First-principles data

| compound | space group | case | functional | remark | result |
|---|---|---|---|---|---|
| CaF2-type PtAl2 | - | (110)-oriented surface, 12.5 Å slab | DFT (r2SCAN) | - | surface energy 1.50 J/m2 |
| MgCuZn | Imma | Cd_Mg, with 25% cadmium | vdW-DF-cx | - | density of states within about 0.4 eV of the Fermi level 0.229 states/eV per atom |
| Fe2CoMn2 | I4mm | Pd_Mn (8-fold site), sublattice concentration 1/10 | DFT (PBEsol) | - | lattice constant a 2.772 Å; lattice constant c 14.32 Å; mean distance from the doped site to its 8 nearest neighbours 2.525 Å; change in volume per atom 0.868 % |
| Ge2Si | Cm | - | DFT (PBEsol) | - | computed widest gap near the Fermi level 0.457 eV; computed gap between filled and empty levels 0.457 eV |
| NbMo | I41/amd | (110)-oriented surface, 6.7 Å slab | DFT (PBE) | - | work function 4.17 eV |
| BaClBr | P4/nmm | - | PET-OMAD-S (machine-learned potential) | - | energy of formation -2.48 eV/atom |
| Hf5ZrN6 | C2/m | neutral V_Hf (site 2 of 3), simulation box of 36 atoms | DFT (PBEsol) | - | density of states within about 0.4 eV of the Fermi level 0.269 states/eV per atom |
| HfGeO4 | Cmmm | - | DFT (r2SCAN) | - | mean electron mass 0.37 m_e |
| NaAlGe | P4/nmm | (100)-oriented surface, 8.4 Å slab | PET-MAD-S 1.6 (machine-learned potential) | - | surface energy 0.62 J/m2 |
| RuNiGe2 | Pmn21 | (010) surface, 5.6 Å film | PET-OMat-S (machine-learned potential) | - | surface energy 1.97 J/m2 |
| Ge4STe3 | Pm | neutral Ge vacancy (site 3 of 4), 32-atom cell, from the pure elements | DFT (r2SCAN) | - | defect formation energy 0.42 eV |
| ordered Ge1.5Si1.5N4 | Pm | Al_Si (site 3 of 3), sublattice concentration 1/6 | DFT (PBE) | doubtful: the moment doesn't fit the electron count, so bands are partly filled on this k-mesh | net spin moment of the cell 0.750 μB; largest spin moment on one atom 0.142 μB |
| ordered PdGe0.5Si0.5 | Pmn21 | - | DFT (PBE) | doubtful: it includes the strain energy of another functional's geometry | energy of formation -0.47 eV/atom |
| Ga2S2Te | I41md | Pb_Ga, sublattice concentration 1/12 | DFT (LDA) | doubtful: it includes the strain energy of another functional's geometry | substitution energy 1.83 eV |
| MoVS4 | P-6m2 | - | PBE+D3(BJ) | - | density of states within about 0.4 eV of the Fermi level 0.293 states/eV per atom; spin polarisation near the Fermi level -19.14 %; largest spin moment on one atom 0.694 μB |
| LaScSi | I4/mmm | - | DFT (PBE) | - | computed band gap 0.00 eV |